Simulation summary

| Formula | Space group | Case | Theory | Remark | Result |
|---|---|---|---|---|---|
| reaction Ta(NH3)Cp(CO)2* → Ta(NH2)Cp(CO)2* + H* on N-terminated ε-TaN(10-11) | - | - | r²SCAN+rVV10//rev-vdW-DF2 | the same calculation in rev-vdW-DF2 missed its lab check; a bond is so stretched that an adsorbate may be little more than its pieces; a pose with a barely broken bond is lower | activation barrier relative to the adsorbed reactant 0.72 eV |
| monoclinic Ga2O3 | - | K substitutional on Ga (K_Ga), q = -2 defects on Ga(oct) sites at 1E20/cm³, excl. free-carrier scattering | PBEsol (partly with r²SCAN force constants) + T-matrix and Boltzmann transport | the same calculation in r2SCAN missed its lab check on dopants that give free carriers; the defect's scattering is probably a little low | average inverse phonon lifetime due to defects at 1.5 THz 5.9 ns⁻¹; average inverse phonon lifetime due to defects at 2 THz 33 ns⁻¹; average inverse phonon lifetime due to defects at 3 THz 110 ns⁻¹; average inverse phonon lifetime due to defects at 4 THz 100 ns⁻¹; average inverse phonon lifetime due to defects at 6 THz 88 ns⁻¹ |
| the gas-phase oxidative addition Pt(acac)2 + Si2H6 → Pt(SiH3)2(acac)2 | - | acac: acetylacetonate | transition-state theory with Eckart tunneling on PBE0-D3(BJ)//ωB97X-D3(BJ) | the same calculation in ωB97M-V missed its lab check on rates; may be far slower at low pressure | log₁₀ of the second-order rate constant (cm³ molecule⁻¹ s⁻¹) in the infinite-pressure limit at 300 °C -23.9 |
| hexagonal La2O3 | P-3m1 | Co on La's site, charge -2, spin 1, about C1 symmetry, nucleus: La with 7 O at 2.36 to 2.80 Å, 4.02 Å from the atom with the most spin, mean of 2 alike | HSE06 | hardly checked against measurements for such a metal; the isotropic part lacks core polarization | ¹³⁹La Fermi contact hyperfine coupling 3.39 MHz; anisotropic ¹³⁹La hyperfine coupling constant b (A∥ = a + 2b) 0.42 MHz |
| CoCp2 adsorbed on bare MgO(100) | - | molecular adsorbate, areal density 0.71 nm⁻² | HSE06-D3//r²SCAN+rVV10 | not checked against measurements | electronic adsorption energy ΔE_ads, exothermic negative -0.74 eV |
| monoclinic HfO2 | P21/c | La on Hf's site next to Zr on Hf's site, charge 0, spin 1/2, about C1 symmetry, nucleus: O with 2 Hf at 2.04 to 2.10 Å, 1 O at 2.09 Å and 1 La at 2.36 Å, with the most spin | r²SCAN on HSE06 geometries | in a test radical the isotropic part was over 25% off the all-electron value | ¹⁷O isotropic hyperfine coupling constant -77.5 MHz; electron–nuclear dipolar coupling constant T for ¹⁷O (A∥ = A_iso + 2T) -76.9 MHz |
| amorphous InGaZnO4 with 6.9 OH per nm² | - | reaction O-H* + W(NtBu)2(NMe2)2 → O-W(NtBu)2(NMe2)* + HNMe2 (first ligand exchange), 1.16 nm² cell | r²SCAN+rVV10 | not checked against measurements; one patch of a glass that a learned potential made | pre-reaction adsorption energy (negative = energetically favorable) -1.51 eV; energy of reaction ΔEr (reactants and products both separated) -1.35 eV; ΔE_rxn (separated reactants → separated products, best site found) -1.71 eV; energy of the adsorbed products relative to the separated reactants, prior to desorption -1.90 eV; E_des of the gas-phase product 0.54 eV |
| Ca-doped Sr4Ti3O10 (Ruddlesden-Popper phase, 2 Sr replaced per 2 formula units) | - | lowest arrangement found, stress-free, space group Pc, the ideal Ruddlesden-Popper cell's axes a ≤ b, single domain at 0 K and fixed strain | PBEsol | the same calculation in r2SCAN+rVV10 missed its lab check; the Ruddlesden-Popper cell can't hold tilts that may lower it; the cell is polar, so this may be a frozen ferroelectric's response | isotropic average of the static dielectric tensor 146; static k-value in the a direction 199; static dielectric tensor component εbb 199; static permittivity parallel to the c axis 39.4 |
| AlN | - | Y–Ti defect pair (Y_Al–Ti_Al), charge 0, spin 1/2, about Cs symmetry, nucleus: Al with 4 N at 1.88 to 1.92 Å, 2.99 Å from the atom with the most spin | DD-PBE0 on HSE06 geometries | - | ²⁷Al quadrupolar coupling constant 2.74 MHz; net unpaired spin inside the atomic Voronoi polyhedron 0.008 electrons |
| amorphous InZnO_x (In/Zn = 1/3) | - | O atom (bonded to 1 In and 2 Zn; to 2 In and 2 Zn without the defect; 1.66 Å from the defect) at interstitial H (charge +1; as a hydroxyl; nearest metals Zn at 2.3 Å, Zn at 2.5 Å, In at 2.8 Å, In at 2.8 Å and In at 3.0 Å) | LAK on r²SCAN geometries | such values missed their lab check; a learned potential made the glass; includes a lasting rearrangement of the glass | C_Q(¹⁷O) 3.68 MHz |
| amorphous In-Ga oxide (In:Ga = 1:5) | - | O atom (bonded to 3 Ga; to 1 In and 2 Ga without the defect; 3.96 Å from the defect) at an O vacancy (charge +2; the missing O was bonded to 3 Ga; nearest metals Ga at 2.1 Å, Ga at 2.4 Å, Ga at 3.0 Å, Ga at 3.1 Å and Ga at 3.6 Å) | HSE06 on r²SCAN geometries | such values missed their lab check; a learned potential made the glass; includes a lasting rearrangement of the glass | C_Q(¹⁷O) 2.81 MHz |
| elementary step HCOOH* → HCO* + OH* over Ru(0001) in the presence of 2.9 preadsorbed PF3 species per nm² | - | surface cell area 1.02 nm² | RPBE//rev-vdW-DF2 | any barrier to entering the layer is left out | apparent activation barrier, referenced to the gas-phase reactant 0.59 eV |
| Fe_4 cluster on α-cristobalite SiO2(101) (2.4 OSiMe3/nm², 2.4 OH/nm²) | - | lowest-lying isomer found, unreacted with the support | r²SCAN+rVV10 | this method missed its lab check; may include a change of the surface itself; an atom lies within the surface; rests on an intact structure that is metastable against reacting with the surface | energy released per atom when isolated adatoms aggregate into the cluster (positive if exothermic) 1.56 eV; energy to remove one atom from the cluster as an isolated adatom 2.80 eV; E_f/atom, referenced to the bulk metal 2.58 eV; per-atom atomisation energy of the adsorbed cluster into gas-phase atoms, leaving the clean slab 2.30 eV; dissociation energy into adsorbed 2-atom and 2-atom clusters 3.52 eV |
| amorphous multicomponent oxide with In, Ga and Zn cations in a mole ratio of 3:1:2 | - | O atom (bonded to 2 In and 2 Zn; 2.97 Å from the defect) at interstitial H (charge -1; as a hydroxyl; nearest metals In at 2.5 Å, In at 2.6 Å, Zn at 2.6 Å, Zn at 2.7 Å and Zn at 2.7 Å) | HSE06 on r²SCAN geometries | such values missed their lab check; a learned potential made the glass; metals trap two of the electrons, and in HSE06 such forms are almost never as stable as charge +1; includes a lasting rearrangement of the glass | C_Q(¹⁷O) -2.85 MHz |
| bare Rh(111) surface | - | band of the Rh-F stretch of F bonded to Mo and Rh (mixed with the skeletal bend at Mo bonded to five F and three Rh; 2 modes per cell) at the reacting site after the step MoF6 → MoF5* + F*, cell area 1.0 nm² | r²SCAN+rVV10 | such values missed their lab check in r2SCAN+rVV10; the product may have lower forms | harmonic frequency ω of the band's lowest-frequency mode 316 cm⁻¹; highest harmonic frequency in the band 346 cm⁻¹ |
| amorphous In-Ga-Zn oxide (In:Ga:Zn = 2:1:2) | - | Zn atom (neighbours O at 1.90 and 1.99 Å; H at 1.69 Å; nearest metal In at 2.77 Å; 1.69 Å from the defect) at an O vacancy holding one H (charge 0; as H on metal; the missing O was bonded to 2 In and 1 Zn; nearest metals Zn at 1.8 Å, In at 2.2 Å, In at 2.3 Å, Zn at 2.9 Å and Ga at 3.5 Å) | HSE06 on r²SCAN geometries | a learned potential made the glass; it may ionize in a larger cell; this form is never the stable one in HSE06 | l = 0 component of the spin population in the atom's PAW augmentation sphere 0.055 electrons; atomic p spin population (PAW sphere) 0.062 electrons; d-orbital spin population in the atom's PAW sphere 0.006 electrons |
| bare (10-10) surface of β-Si3N4 | - | etch step COF2(g) → COF (on 1 N) + F (on 1 Si) (COF2 breaking its C-F bond), 1.32 nm² surface cell | transition-state theory on RPBE//r²SCAN+rVV10 | not checked against measurements; a higher saddle may lie on the way; a lower path may exist | common logarithm of the rate in s⁻¹ per empty site for crossing the barrier from the gas at 1 Torr and 250 °C -2.9; common logarithm of the rate in s⁻¹ per empty site for crossing the barrier from the gas at 1 Torr and 600 °C -1.1; decadic logarithm of the barrier-crossing rate constant in s⁻¹ from the adsorbed state at 25 °C 1.4; decadic logarithm of the barrier-crossing rate constant in s⁻¹ from the adsorbed state at 250 °C 6.3; decadic logarithm of the barrier-crossing rate constant in s⁻¹ from the adsorbed state at 600 °C 8.9 |
| InN | - | O interstitial defect (O_i), charge state +1, 1 unpaired electron, free-carrier scattering neglected, defect concentration 1 × 10²⁰ cm⁻³ | PBEsol (partly with r²SCAN force constants) + T-matrix and Boltzmann transport | the same calculation in r2SCAN missed its lab check on dopants that give free carriers; the defect's scattering is probably a little low; leaves out scattering by the defect's spin or reorientation; from a small supercell, whose images affect the defect strongly; the host's gap nearly or wholly closes in this functional; rough, as an atom is too loosely held to be harmonic | mean phonon scattering rate at 0.5 THz due solely to defect-induced IFC changes 0.029 ns⁻¹; mean phonon scattering rate at 1 THz due solely to defect-induced IFC changes 0.71 ns⁻¹; mean phonon scattering rate at 1.5 THz due solely to defect-induced IFC changes 9.2 ns⁻¹; mean phonon scattering rate at 2 THz due solely to defect-induced IFC changes 68 ns⁻¹; mean phonon scattering rate at 3 THz due solely to defect-induced IFC changes 53 ns⁻¹; mean phonon scattering rate at 4 THz due solely to defect-induced IFC changes 36 ns⁻¹ |
| F-terminated Si(110) with one F per top-layer Si atom | - | etch step Br(g) → Br (on the site's own Si), with the surface's Si-Si parted (the first reaction of Br• near the Si-Si chain bond of (*Si)(*SiF)SiF2; once the site has reacted with 1 F2), 1.25 nm² surface cell | HSE06-D3(BJ)//r²SCAN+rVV10 with a CCSD(T) cluster correction | not checked against measurements; without the halogen atom's spin-orbit coupling | reaction energy from the separated reactants to the product -1.57 eV |
| reactant complex of the gas-phase reaction Mo((CH3)3CN)2(N(CH3)2)2 + SiH3OH → Mo((CH3)3CNH)((CH3)3CN)(N(CH3)2)2(OSiH3) | - | singlet; second reactant: a molecular model of a lone silanol, in its smallest model; surface modeled: silica | ωB97M-V//ωB97X-D3(BJ) | not checked against measurements | enthalpy minus the summed enthalpies of the isolated reactants, all at 298 K -36.2 kJ/mol |
| ZnO | - | vacancy–Ag defect pair (Va_O–Ag_Zn), charge +2, spin 1/2, about Cs symmetry, nucleus: Zn with 4 O at 1.95 to 2.00 Å, 3.07 Å from the atom with the most spin, mean of 2 alike | HSE06 | the isotropic part lacks core polarization | isotropic part of the zinc-67 hyperfine coupling -6.02 MHz; b(⁶⁷Zn) (hyperfine convention A∥ = a + 2b) 0.84 MHz |
| SiH3SiH2 adsorbed on Ru/Si-terminated CsCl-type RuSi(110) precovered with 2.1 tmm per nm² | - | 0.97 nm² cell, tmm: trimethylenemethane | rev-vdW-DF2 | a bond is so stretched that an adsorbate may be little more than its pieces | smallest bond length between Si of the adsorbate and Ru of the surface 2.39 Å; smallest bond length between H of the adsorbate and Ru of the surface 1.70 Å; longest Si-H bond length in the adsorbate 1.78 Å |
| cubic diamond (C) | - | O–O defect pair (O_C–O_C), charge state +1, Cs symmetry | PBEsol at r²SCAN's lattice | - | average O–C bond length over 2 neighbors, defect's O with the shorter nearest-C distance, 96-site supercell, single k-point 1.415 Å; ⟨d(O–C)⟩ over 3 neighbours for the defect's O with the longer nearest C separation (96-site supercell, one k-point) 1.522 Å |
| amorphous GaZnO_x (Ga/Zn = 5/1) | - | Ga atom (bonded to 4 O; to 5 O without the defect; 3.95 Å from the defect) at an O vacancy (charge 0; the missing O was bonded to 2 Ga and 1 Zn; nearest metals Ga at 1.3 Å, Zn at 1.8 Å, Ga at 2.4 Å, Ga at 2.9 Å and Zn at 3.5 Å) | HSE06 on r²SCAN geometries | such values missed their lab check; a learned potential made the glass | ⁷¹Ga NMR quadrupolar coupling parameter C_Q 38.1 MHz |